Calculated properties

[r2SCAN meta-GGA] wurtzite GaN, C–vacancy defect pair (C_{Ga}–V_{Ga}): minimum computed energy of the pair at 4.5 Å relative to the pair at its shortest separation (total charge -2) = 1.27 eV
[r2SCAN meta-GGA] zinc-blende SiGe (F-43m), P–P defect pair (P_{Si}–P_{Si}), long-range-ordered alloy (remark: P_Si–P_Si(+2) can rearrange into a lower defect; P_Si–P_Si can rearrange into a lower defect): minimum computed energy of the pair at 5.55 Å relative to the pair at its shortest separation (total charge +2) = -0.08 eV
[r2SCAN meta-GGA] theta-Al2O3, F–Mg defect pair (F_{O}–Mg_{Al}): minimum computed energy of the pair at 3.41 Å relative to the pair at its shortest separation (total charge 0) = 0.44 eV, minimum computed energy of the pair at 3.58 Å relative to the pair at its shortest separation (total charge 0) = 0.55 eV, minimum computed energy of the pair at 4.2 Å relative to the pair at its shortest separation (total charge 0) = 0.55 eV
[r2SCAN meta-GGA] cassiterite (SnO2), Ta–vacancy defect pair (Ta_{Sn}–V_{O}): minimum computed energy of the pair at 3.61 Å relative to the pair at its shortest separation (total charge +3) = -0.23 eV, minimum computed energy of the pair at 3.81 Å relative to the pair at its shortest separation (total charge +3) = -0.05 eV, minimum computed energy of the pair at 4.26 Å relative to the pair at its shortest separation (total charge +3) = -0.26 eV, minimum computed energy of the pair at 4.67 Å relative to the pair at its shortest separation (total charge +3) = -0.11 eV, minimum computed energy of the pair at 4.83 Å relative to the pair at its shortest separation (total charge +3) = -0.26 eV
[r2SCAN meta-GGA] diamond cubic Si (Fd-3m), Bi–Sn defect pair (Bi_{Si}–Sn_{Si}): minimum computed energy of the pair at 3.85 Å relative to the pair at its shortest separation (total charge +1) = 0.05 eV, minimum computed energy of the pair at 4.52 Å relative to the pair at its shortest separation (total charge +1) = -0.01 eV, minimum computed energy of the pair at 5.45 Å relative to the pair at its shortest separation (total charge +1) = 0.01 eV
[r2SCAN meta-GGA] monoclinic ZrO2, Ge–Ge defect pair (Ge_{Zr}–Ge_{Zr}): minimum computed energy of the pair at 4.56 Å relative to the pair at its shortest separation (total charge 0) = 0.27 eV
[r2SCAN meta-GGA] tetragonal HfSiO4 (I4_1/amd), F–Si defect pair (F_{O}–Si_{Hf}): minimum computed energy of the pair at 4.04 Å relative to the pair at its shortest separation (total charge +1) = 0.89 eV, minimum computed energy of the pair at 4.24 Å relative to the pair at its shortest separation (total charge +1) = 0.65 eV, minimum computed energy of the pair at 4.35 Å relative to the pair at its shortest separation (total charge +1) = 0.90 eV, minimum computed energy of the pair at 4.53 Å relative to the pair at its shortest separation (total charge +1) = 0.70 eV, minimum computed energy of the pair at 4.89 Å relative to the pair at its shortest separation (total charge +1) = 0.81 eV
[r2SCAN meta-GGA] diamond (C), B–Si defect pair (B_{C}–Si_{C}): minimum computed energy of the pair at 2.52 Å relative to the pair at its shortest separation (total charge -1) = -1.40 eV, minimum computed energy of the pair at 2.95 Å relative to the pair at its shortest separation (total charge -1) = -1.36 eV, minimum computed energy of the pair at 3.56 Å relative to the pair at its shortest separation (total charge -1) = -1.28 eV
[r2SCAN meta-GGA] diamond-cubic Ge, B–N defect pair (B_{Ge}–N_{Ge}): minimum computed energy of the pair at 4.01 Å relative to the pair at its shortest separation (total charge 0) = -0.04 eV, minimum computed energy of the pair at 4.71 Å relative to the pair at its shortest separation (total charge 0) = -0.14 eV, minimum computed energy of the pair at 5.68 Å relative to the pair at its shortest separation (total charge 0) = -0.04 eV
[r2SCAN meta-GGA] rhombohedral LaAlO3 (R-3c), Mg on Al's site next to a vacancy of Al: minimum computed energy of the pair at 5.36 Å relative to the pair at its shortest separation (total charge -4) = -0.26 eV, minimum computed energy of the pair at 5.37 Å relative to the pair at its shortest separation (total charge -4) = -0.27 eV
[r2SCAN meta-GGA] beta-Ga2O3, Cl–Hf defect pair (Cl_{O}–Hf_{Ga}): minimum computed energy of the pair at 3.53 Å relative to the pair at its shortest separation (total charge +2) = -0.58 eV, minimum computed energy of the pair at 3.65 Å relative to the pair at its shortest separation (total charge +2) = -0.67 eV, minimum computed energy of the pair at 4.4 Å relative to the pair at its shortest separation (total charge +2) = -0.43 eV
[r2SCAN meta-GGA] zinc-blende GaAs, Ga–O defect pair (Ga_{As}–O_{As}): minimum computed energy of the pair at 5.67 Å relative to the pair at its shortest separation (total charge -1) = 0.42 eV
[r2SCAN meta-GGA] m-HfO2, N–Ta defect pair (N_{O}–Ta_{Hf}): minimum computed energy of the pair at 4.6 Å relative to the pair at its shortest separation (total charge 0) = 0.40 eV, minimum computed energy of the pair at 4.92 Å relative to the pair at its shortest separation (total charge 0) = 0.43 eV
[r2SCAN meta-GGA] MgO (Fm-3m), Al on Mg's site next to Li on Mg's site: minimum computed energy of the pair at 4.21 Å relative to the pair at its shortest separation (total charge 0) = -0.06 eV